DFT results

Q: What does r2SCAN ΔSCF give for an Al atom (bonded to 8 Ti at 2.69 to 2.86 Å and 1 Hf at 3.00 Å; in the electrode's outer plane) in a stack of Ti3AlC(001)/m-HfO2(001)/Ti3AlC(001) MIM structure (remark: atoms' shifts narrowly missed their lab check; one small model of the interface; the stack's own moments are left out; the frozen core made Al's shifts 12% off in test molecules)?
A: The Al 2p binding energy shift relative to the average peak position in the electrode interior is -0.52 eV.

Q: What does HSE06 on r2SCAN geometries give for a Zn atom (bonded to 4 O at 1.91 to 2.07 Å) in amorphous-phase InGaZnO4 (quenched structure 1, no defects) (remark: such values missed their lab check; a learned potential made the glass)?
A: The C_Q(⁶⁷Zn) is 15.9 MHz.

Task: estimate the rev-vdW-DF2 result for I-substituted CoSi2(111) (Si-terminated, one Si → I, site depth 1.5 Å) (remark: this method missed its lab check on pure metals; the thin clean slab is slightly more stable with its upper planes slid; metastable, as the impurity lies over 1 eV lower away from the site).
Answer: energy to replace one silicon atom with iodine, referred to gaseous HI less half a molecule of H2 and to solid silicon 3.20 eV and solute segregation energy (zero at the corresponding site 6.1 Å deep, negative where this site is more stable) -0.09 eV

Task: estimate the HISS result for a Si dangling bond (backed by three N) near the interface of SiO2 on Si3N4 (6.8 Å into the amorphous Si3N4 from interface 1, Fermi level at the VBM of amorphous Si3N4, against H2 molecules) (remark: one site in one model; not checked against measurements).
Answer: formation energy relative to the H-passivated site (q = +1) -2.55 eV

Q: What does DFT-r2SCAN give for a Ga atom (bonded to 4 O; 3.85 Å from the defect) at interstitial H (charge -1; as a hydroxyl; nearest metals Ga at 2.5 Å, Zn at 2.7 Å, In at 2.8 Å, Ga at 3.4 Å and Zn at 3.6 Å) in a-In–Ga–Zn–O with cation ratio In:Ga:Zn = 1:1:4 (remark: not checked against measurements; a learned potential made the glass; metals trap two of the electrons, and in HSE06 such forms are almost never as stable as charge +1; includes a lasting rearrangement of the glass; without the cell's charged background, about 0.2 eV higher per unit of positive charge; with the core hole its sign may differ)?
A: The initial-state chemical shift of the Ga 1s binding energy from its mean in the defect-free film is 0.06 eV and the defect-induced initial-state shift in the Ga 1s binding energy of the same atom is 0.29 eV.

Task: estimate the harmonic transition-state theory on r2SCAN+rVV10//rev-vdW-DF2 result for CHC* → CH* + C* on Ru(0001) (remark: the same calculation in rev-vdW-DF2 missed its lab check on barriers).
Answer: log10 of the forward rate coefficient in s⁻¹ at 200 °C 1.8, log10 of the forward rate coefficient in s⁻¹ at 300 °C 3.7, log10 of the forward rate coefficient in s⁻¹ at 400 °C 5.1 and log10 of the reverse reaction rate per site in s⁻¹ at unit coverages and 300 °C 0.0

Task: estimate the r2SCAN+rVV10 result for the reaction Si-O + HCl → Si-Cl + H-O of one molecule with one Si-O bond in amorphous Si36F8O68 representing fluorosilicate glass (SiOF) with 7 at.% F (at one 1.59 Å bond picked as typical, with the attacked Si bonded to 1 F and 3 O, and the leaving O to 2 Si at an angle of 153° to the bond) (remark: this method missed its lab check on reaction energies; the glass is a bond-switching model; the attacked bond doesn't fully break).
Answer: Gibbs energy of reaction Δ_rG (25 °C, all partial pressures 1 bar) 1.67 eV, Gibbs energy of reaction Δ_rG (400 °C, all partial pressures 1 bar) 2.25 eV and Gibbs energy of reaction Δ_rG (900 °C, all partial pressures 1 bar) 2.99 eV

Q: What does DFT (LDA) give for monoclinic (P21/c) HfO2 with Ga on 12.5% of the cation sites and Ta on 12.5% of the cation sites (stress-free, one quasi-random Hf24Ga4Ta4O64 cell) (remark: not checked against measurements)?
A: The ε_∞ (mean) is 5.10.

Q: What does PBEsol ΔSCF on r2SCAN+rVV10 geometries give for a Cl atom (bonded to 3 W of the surface) of reacted TaCl5 (split into Cl4Ta (on W) and Cl (on W)) on pristine W(110) (surface concentration Γ = 0.88 nm⁻²) (remark: not checked against measurements; other products may be lower)?
A: The ΔE_B(Cl 2p3/2) vs. the mean for inequivalent Ta-bound Cl in TaCl5(g) after adding the work function Φ of the adsorbate-free surface is -1.44 eV.

Q: What does B2GP-PLYP-D3(BJ)//ωB97X-D3(BJ) give for gaseous Zr(NEtMe)⁺ (triplet, rearranged, cation of: (ethylmethylamido)zirconium) (remark: the singlet is spin-contaminated, so the true gap is probably about twice this)?
A: The E(singlet) − E(triplet) is 0.21 eV.

Q: What does HISS give for P(O) in baddeleyite-type HfO2 (O sublattice position coordinated by 3 Hf atoms, mean separation 2.08 Å, total spin magnetization 1 μB (charge state +2), 0 μB (charge state +1), metastable state of the +1 defect) (remark: it has rearranged away from the named sites; one charge is never the lowest (negative U); the host also self-traps holes; such values missed their lab check)?
A: The free-to-bound emission linewidth at 0 K (hole capture in charge state +1) is 0.52 eV.

Task: estimate the optB88-vdW//rev-vdW-DF2 result for scission of surface-bound Ti(NH)Br into surface-bound TiBr and NH on the N/Ti termination of TiN(100) (remark: the same calculation in rev-vdW-DF2 missed its lab check; the saddle has no imaginary mode on a rigid slab).
Answer: E_TS − E_IS, with the adsorbed reactant as initial state 2.55 eV